formula; symmetry; case; functional; remark; energy relative to the R-3m order with 67% unlike pairs [meV/atom]
rhombohedral Zn2Be2NaP3; R3m; ordered, space group R3m, 67% unlike pairs; LDA; doubtful: it includes the strain energy of another functional's geometry; -26.12